Calculated properties

Formula & Space group & Case & Method & Remark & Result \\
\hline
BiHfZn & P4/mmm & SL with (m, n) = (1, 1) & PET-OMat-S (machine-learned potential) & doubtful: it relaxed to a cell whose proportions differ from the given one's by over 8% & shear modulus (VRH average) 14.21 GPa; Hill-averaged Young's modulus 38.26 GPa; Poisson's ratio (Voigt–Reuss–Hill average) 0.346; longitudinal sound speed in the polycrystalline material 2.394 km s⁻¹; isotropic aggregate V$_S$ 1.161 km s⁻¹; Debye temperature derived from elastic moduli 135.1 K \\
gadolinium scandate & P$\bar{3}$m1 & SL with (m, n) = (2, 2) & MACE-MPA-0 (machine-learned potential) & - & shear modulus (VRH average) 31.75 GPa; Hill-averaged Young's modulus 88.95 GPa; second-order elastic constant C$_{11}$ 237.7 GPa; second-order elastic constant C$_{12}$ 149.0 GPa; second-order elastic constant C$_{13}$ 111.3 GPa; second-order elastic constant C$_{33}$ 167.6 GPa \\